Calculated properties

We ran G0W0@ωB97X-D3(BJ)//ωB97X-D3(BJ) on gaseous AuMe(C2H4) (name: (ethylene)(methyl)gold) (remark: not checked against measurements) and found that its binding energy of occupied level 1 (counted from the highest, with levels of like energy grouped) is 8.7 eV, its binding energy of occupied level 2 (counted from the highest, with levels of like energy grouped) is 10.4 eV, its binding energy of occupied level 3 (counted from the highest, with levels of like energy grouped) is 10.4 eV, its binding energy of occupied level 4 (counted from the highest, with levels of like energy grouped) is 10.7 eV, its binding energy of occupied level 5 (counted from the highest, with levels of like energy grouped) is 10.7 eV and its binding energy of occupied level 6 (counted from the highest, with levels of like energy grouped) is 13.2 eV.
When gaseous Zn(OtBu) (name: (tert-butoxo)zinc) is calculated with G0W0@ωB97X-D3(BJ)//ωB97X-D3(BJ) (remark: not checked against measurements), the binding energy of occupied level 1 (counted from the highest, with levels of like energy grouped) is 8.2 eV, the binding energy of occupied level 2 (counted from the highest, with levels of like energy grouped) is 9.4 eV, the binding energy of occupied level 3 (counted from the highest, with levels of like energy grouped) is 9.7 eV, the binding energy of occupied level 4 (counted from the highest, with levels of like energy grouped) is 10.3 eV, the binding energy of occupied level 5 (counted from the highest, with levels of like energy grouped) is 12.2 eV and the binding energy of occupied level 6 (counted from the highest, with levels of like energy grouped) is 12.8 eV.
We ran G0W0@ωB97X-D3(BJ)//ωB97X-D3(BJ) on gaseous ZrF4(NH3) (name: amminetetrafluorozirconium) (remark: not checked against measurements) and found that its binding energy of occupied level 1 (counted from the highest, with levels of like energy grouped) is 13.3 eV, its binding energy of occupied level 2 (counted from the highest, with levels of like energy grouped) is 14.1 eV, its binding energy of occupied level 3 (counted from the highest, with levels of like energy grouped) is 14.5 eV, its binding energy of occupied level 4 (counted from the highest, with levels of like energy grouped) is 15.3 eV, its binding energy of occupied level 5 (counted from the highest, with levels of like energy grouped) is 15.7 eV and its binding energy of occupied level 6 (counted from the highest, with levels of like energy grouped) is 18.7 eV.
When gaseous InH2(NEt2) (name: (diethylamido)dihydridoindium) is calculated with G0W0@ωB97X-D3(BJ)//ωB97X-D3(BJ), the binding energy of occupied level 1 (counted from the highest, with levels of like energy grouped) is 8.0 eV.
We ran G0W0@ωB97X-D3(BJ)//ωB97X-D3(BJ) on gaseous BCl2(NC4H8) (name: dichloro(pyrrolidino)borane) and found that its binding energy of occupied level 1 (counted from the highest, with levels of like energy grouped) is 9.6 eV, its binding energy of occupied level 2 (counted from the highest, with levels of like energy grouped) is 11.2 eV, its binding energy of occupied level 3 (counted from the highest, with levels of like energy grouped) is 11.6 eV, its binding energy of occupied level 4 (counted from the highest, with levels of like energy grouped) is 11.9 eV, its binding energy of occupied level 5 (counted from the highest, with levels of like energy grouped) is 12.5 eV and its binding energy of occupied level 6 (counted from the highest, with levels of like energy grouped) is 12.7 eV.
When gaseous SCl (name: sulfur monochloride) is calculated with G0W0@ωB97X-D3(BJ)//ωB97X-D3(BJ) (remark: not checked against measurements), the binding energy of occupied level 1 (counted from the highest, with levels of like energy grouped) is 9.7 eV, the binding energy of occupied level 2 (counted from the highest, with levels of like energy grouped) is 10.1 eV, the binding energy of occupied level 3 (counted from the highest, with levels of like energy grouped) is 11.0 eV, the binding energy of occupied level 4 (counted from the highest, with levels of like energy grouped) is 13.2 eV, the binding energy of occupied level 5 (counted from the highest, with levels of like energy grouped) is 13.8 eV and the binding energy of occupied level 6 (counted from the highest, with levels of like energy grouped) is 14.3 eV.
We ran G0W0@ωB97X-D3(BJ)//ωB97X-D3(BJ) on gaseous ReBr5 (name: rhenium pentabromide) (remark: not checked against measurements) and found that its binding energy of occupied level 1 (counted from the highest, with levels of like energy grouped) is 9.2 eV, its binding energy of occupied level 2 (counted from the highest, with levels of like energy grouped) is 9.8 eV, its binding energy of occupied level 3 (counted from the highest, with levels of like energy grouped) is 10.1 eV, its binding energy of occupied level 4 (counted from the highest, with levels of like energy grouped) is 10.2 eV, its binding energy of occupied level 5 (counted from the highest, with levels of like energy grouped) is 10.4 eV and its binding energy of occupied level 6 (counted from the highest, with levels of like energy grouped) is 10.5 eV.
When gaseous Si(vinyl)Cl3 (name: trichloro(vinyl)silane) is calculated with G0W0@ωB97X-D3(BJ)//ωB97X-D3(BJ), the binding energy of occupied level 1 (counted from the highest, with levels of like energy grouped) is 11.0 eV, the binding energy of occupied level 2 (counted from the highest, with levels of like energy grouped) is 11.8 eV, the binding energy of occupied level 3 (counted from the highest, with levels of like energy grouped) is 11.8 eV, the binding energy of occupied level 4 (counted from the highest, with levels of like energy grouped) is 12.2 eV, the binding energy of occupied level 5 (counted from the highest, with levels of like energy grouped) is 12.9 eV and the binding energy of occupied level 6 (counted from the highest, with levels of like energy grouped) is 13.5 eV.
When gaseous HfClBr (name: bromochlorohafnium) is calculated with G0W0@ωB97X-D3(BJ)//ωB97X-D3(BJ) (remark: not checked against measurements; spin-contaminated), the binding energy of occupied level 1 (counted from the highest, with levels of like energy grouped) is 7.9 eV, the binding energy of occupied level 2 (counted from the highest, with levels of like energy grouped) is 11.3 eV, the binding energy of occupied level 3 (counted from the highest, with levels of like energy grouped) is 11.8 eV, the binding energy of occupied level 4 (counted from the highest, with levels of like energy grouped) is 12.4 eV, the binding energy of occupied level 5 (counted from the highest, with levels of like energy grouped) is 13.7 eV and the binding energy of occupied level 6 (counted from the highest, with levels of like energy grouped) is 23.6 eV.
We ran G0W0@ωB97X-D3(BJ)//ωB97X-D3(BJ) on gaseous Ga(EtCp) (name: (ethylcyclopentadienyl)gallium) and found that its binding energy of occupied level 1 (counted from the highest, with levels of like energy grouped) is 8.5 eV.
When gaseous BH2Et (name: ethylborane) is calculated with G0W0@ωB97X-D3(BJ)//ωB97X-D3(BJ), the binding energy of occupied level 1 (counted from the highest, with levels of like energy grouped) is 11.6 eV, the binding energy of occupied level 2 (counted from the highest, with levels of like energy grouped) is 12.0 eV, the binding energy of occupied level 3 (counted from the highest, with levels of like energy grouped) is 12.8 eV, the binding energy of occupied level 4 (counted from the highest, with levels of like energy grouped) is 13.7 eV, the binding energy of occupied level 5 (counted from the highest, with levels of like energy grouped) is 14.8 eV and the binding energy of occupied level 6 (counted from the highest, with levels of like energy grouped) is 15.5 eV.
We ran G0W0@ωB97X-D3(BJ)//ωB97X-D3(BJ) on gaseous ScMe (name: methylscandium) (remark: not checked against measurements; spin-contaminated) and found that its binding energy of occupied level 1 (counted from the highest, with levels of like energy grouped) is 6.1 eV, its binding energy of occupied level 2 (counted from the highest, with levels of like energy grouped) is 9.3 eV, its binding energy of occupied level 3 (counted from the highest, with levels of like energy grouped) is 13.4 eV, its binding energy of occupied level 4 (counted from the highest, with levels of like energy grouped) is 21.1 eV, its binding energy of occupied level 5 (counted from the highest, with levels of like energy grouped) is 38.6 eV and its binding energy of occupied level 6 (counted from the highest, with levels of like energy grouped) is 39.2 eV.
When gaseous tBuF (name: tert-butyl fluoride) is calculated with G0W0@ωB97X-D3(BJ)//ωB97X-D3(BJ), the binding energy of occupied level 1 (counted from the highest, with levels of like energy grouped) is 11.9 eV, the binding energy of occupied level 2 (counted from the highest, with levels of like energy grouped) is 13.5 eV, the binding energy of occupied level 3 (counted from the highest, with levels of like energy grouped) is 13.6 eV, the binding energy of occupied level 4 (counted from the highest, with levels of like energy grouped) is 14.1 eV, the binding energy of occupied level 5 (counted from the highest, with levels of like energy grouped) is 14.7 eV and the binding energy of occupied level 6 (counted from the highest, with levels of like energy grouped) is 16.3 eV.
When gaseous SnMeF2 (name: difluoro(methyl)tin) is calculated with G0W0@ωB97X-D3(BJ)//ωB97X-D3(BJ) (remark: not checked against measurements), the binding energy of occupied level 1 (counted from the highest, with levels of like energy grouped) is 9.6 eV, the binding energy of occupied level 2 (counted from the highest, with levels of like energy grouped) is 12.0 eV, the binding energy of occupied level 3 (counted from the highest, with levels of like energy grouped) is 12.8 eV, the binding energy of occupied level 4 (counted from the highest, with levels of like energy grouped) is 13.7 eV, the binding energy of occupied level 5 (counted from the highest, with levels of like energy grouped) is 14.0 eV and the binding energy of occupied level 6 (counted from the highest, with levels of like energy grouped) is 14.4 eV.